Computed values

Ag1 Ni1 Sr3 (P-1, triclinic), neutral vacant Ni site, supercell of 30 atoms / r2SCAN / average DOS within approximately ±0.4 eV of the Fermi level: 0.816 states/eV per atom
MnCoGe (P63/mmc), W substituting for Ge, 1 in 12 / HISS / average DOS within approximately ±0.4 eV of the Fermi level: 0.244 states/eV per atom / degree of spin polarisation around E_F: -24.64 % / total magnetization of the cell: 52.35 Bohr magnetons / maximum atom-resolved spin moment: 3.906 Bohr magnetons
Al3 Np1 (Pm-3m, cubic), Nb at the Np position, 1-in-8 replacement / LDA (remark: not the ground state) / average DOS within approximately ±0.4 eV of the Fermi level: 1.480 states/eV per atom / degree of spin polarisation around E_F: 63.02 % / total magnetization of the cell: 26.65 Bohr magnetons / maximum atom-resolved spin moment: 3.278 Bohr magnetons
diiron silicide (Fe2Si) (P-3m1, trigonal), Ru at the Fe position (next to 8 Fe), 1-in-24 replacement / HSE06 / average DOS within approximately ±0.4 eV of the Fermi level: 0.393 states/eV per atom / degree of spin polarisation around E_F: -27.84 % / total magnetization of the cell: 53.77 Bohr magnetons / maximum atom-resolved spin moment: 3.020 Bohr magnetons